With r2SCAN, we obtain for InZnSc (space group P-62m, hexagonal) a ΔE$_{f}$ of -0.4 eV per atom. With PET-OMat-S (machine-learned potential), we obtain for HfNbSnS6 (space group P312) (remark: doubtful: it includes the strain energy of another functional's geometry) a ΔE$_{f}$ of -0.9 eV per atom. With optPBE-vdW, we obtain for Cu$_{5}$Ni$_{6}$Ir (space group Immm, orthorhombic) (remark: doubtful: it includes the strain energy of another functional's geometry) a ΔE$_{f}$ of 0.1 eV per atom. Calculations on AlGaSbAs (space group Cmmm) with r2SCAN yield a ΔE$_{f}$ of -0.3 eV per atom.